## β-Mn2V2O7
DFT (r2SCAN) results
mean distance from Mn to its 6 nearest neighbours: 2.134 Å